Computed values

According to DFT-HSE06, a neutral S_Ag center in orthorhombic SrLaAgS₂Te (Cmcm) (36-atom cell) (remark: doubtful) has a net spin magnetisation per cell of 0.000 μB and a largest atomic spin magnetic moment of 0.000 μB.
According to DFT-r2SCAN, the (001) surface of TiCoAl (Cmcm) (8.0 Å film) has a work function φ of 4.20 eV.
At the DFT-PBEsol level, the (100) surface of HfNiSi2 (P4/nmm) (14.6 Å film) shows a mean density of states in a window of roughly ±0.2 eV centred on E_F of 0.564 states/eV per atom.
At the DFT-r2SCAN level, Sn substituting for Al (next to 3 Al, 1 Hf and 12 Mn) in HfMn8Al3 (P3m1) (1 in 9) (remark: doubtful: the cells may be in different spin or electronic states, so their differences needn't come from the stated change) shows a substitution energy E_sub of 1.14 eV.
At the mBEEF level, NiAuTe4 (P2/m) shows a mean density of states in a window of roughly ±0.4 eV centred on E_F of 0.502 states/eV per atom.
According to DFT (LDA), cubic CrAl (Fd3̄m) has a largest atomic spin magnetic moment of 1.412 μB.
According to PBEsol+DMFT, a neutral Mo_Pt center in tetragonal Mo₂CrPtN (P4/mmm) (30-atom cell) has a largest lasting magnetic moment of any d shell in the paramagnetic regime of 2.177 μB and a maximum equal-time d-shell moment of 2.863 μB.
According to PET-MAD-S 1.6 (machine-learned potential), a neutral Va_S center (site 2 of 3) in monoclinic Pb₆S₅Te (C2/m) (36-atom cell, from the pure elements) has an energy of formation of 2.83 eV.
At the HSE03 level, a neutral Al-on-Ga antisite in a sheet of GaAlSe3 (30-atom cell) shows a calculated largest energy gap near the Fermi level of 2.533 eV and a calculated occupied-unoccupied gap of 2.533 eV.
At the DFT-r2SCAN level, a neutral Va_Cs center in tetragonal Cs₂SbOF₅ (I4mm) (36-atom cell) shows a calculated largest energy gap near the Fermi level of 3.933 eV and a calculated occupied-unoccupied gap of 0.000 eV.
According to DFT-PBEsol, Y3Pd3Zn2Cd (Amm2) has an atomic volume of 19.6 A^3/atom.
At the LDA+SOC level, the (001) face of tetragonal Pt₂Cu (I4/mmm) (22.3 Å film) shows a work function φ of 6.02 eV.
At the DFT-r2SCAN level, rhombohedral Sn₃PtS₇Te (R3m) shows a cell length a of 7.578 Å, a unit-cell edge length c of 17.67 Å, a density ρ of 5.119 g/cm³, a mean NN distance of 2.504 Å and a mean nearest-neighbour (NN) distance of tin for a coordination number of 6 of 2.640 Å.
At the r2SCAN+SOC level, the (100) face of orthorhombic LaPtGa₂Al (Imm2) (12.8 Å film) shows a calculated band gap E_g of 0.00 eV.
According to DFT-HSE06, a thin film exposing the (112̄0) face of Sc₂SnN (about 10 Å thick (on the ordered crystal's own axes)) has a calculated band gap E_g of 0.00 eV.
At the DFT-HSE06 level, tetragonal YZrZn₂ (P4/mmm) shows a calculated band gap E_g of 0.00 eV.
According to BEEF-vdW, the (010) surface of CdZnS2 (Pmc21) (13.8 Å film) has a calculated direct band gap of 1.812 eV.
At the DFT-r2SCAN level, the (11-20) surface of Hf2TaC2N (P3m1) (9.6 Å film) shows a mean NN distance of 2.161 Å, an extent of the slab's atomic coordinates along the surface normal of 8.063 Å and a minimum atomic pair distance r_min of 2.054 Å.
At the DFT-PBEsol level, the (101) face of tetragonal LaRhAsF (P4/nmm) (10.9 Å film) shows a work function φ of 3.76 eV.
At the DFT-PBEsol level, a neutral Sc-on-Ru antisite in ScNbRuRh (F-43m) (32-atom cell, from the pure elements) shows an energy of formation of 1.58 eV.
At the DFT-HSE06 level, monoclinic Rb₂Ga₂As₂O (C2/m) shows a calculated band gap E_g of 1.72 eV.
At the DFT-r2SCAN level, a neutral In interstitial in InGaP2 (Cm) (32-atom cell) shows a displacement d_max of the most displaced host atom of 2.465 Å.
At the sX-LDA level, Hf4Si3Ge (Pm-3m) shows a mean density of states in a window of roughly ±0.4 eV centred on E_F of 0.227 states/eV per atom.
At the DFT-PBEsol level, trigonal Ag₇Cu₂ (P3̄m1) shows a formation enthalpy of 0.06 eV/atom.